Calculated properties

InLiO in P4/mmm, no. 123, -2.25% biaxial strain in the (001) plane, other dimensions held / LDA+SOC / calculated energy gap: 0.00 eV
clinoenstatite-type magnesium metagermanate / DFT (PBE) (remark: doubtful: it includes the strain energy of another functional's geometry) / ΔHf: -2.12 eV per atom [observed: MgGeO3 (phase not stated): formation enthalpy -1208.3 kJ/mol (298 K)]
CdMnS2 in Cm, no. 8 / DFT (PBEsol) / highest spin magnetic moment among all atomic sites: 3.902 μB
alpha-sodium iridate, +2.25% uniaxial strain along [100] / SevenNet-l3i5 (machine-learned potential) / cell volume per atom: 11.9 A^3/atom
MoTe2 (molybdenum(IV) telluride), two-dimensional (2D) nanosheet / r2SCAN meta-GGA / calculated direct band gap: 1.126 eV
MoSn2 in P6222 / HSE06 hybrid DFT (remark: doubtful: the step to a band edge, which was taken from another method's bands, may not hold here) / calculated direct band gap: 0.805 eV
ordered Sn0.6Ge0.1Si0.3 in Cm, no. 8 / DFT (PBEsol) (remark: doubtful) / density of states N(E) averaged over approximately EF ± 0.2 eV: 0.057 states/eV per atom
CoRu3Si8 in R-3m, no. 166 / DFT (PBE) / density of states N(E) averaged over approximately EF ± 0.4 eV: 0.425 states/eV per atom
KRbMn2F6 in Fm-3m, +1.5% biaxial strain in the (001) plane / CHGNet 0.3.0+D3(BJ) (machine-learned potential) / energy relative to the unstrained structure: 2.483 meV atom⁻¹ / mean in-plane normal stress in the tension-positive convention: 1.645 GPa
ZrOTe in I-4m2, no. 119 / MACE-MPA-0 (machine-learned potential) / ΔHf: -1.22 eV per atom
TaNbN2 in P-6m2 / DFT (PBE) / ΔHf: -1.11 eV per atom
FeCu2 in Fm-3m, no. 225 / DFT (PBEsol) / density of states N(E) averaged over approximately EF ± 0.2 eV: 0.884 states/eV per atom / near-EF spin polarization: -62.03 % / highest spin magnetic moment among all atomic sites: 2.649 μB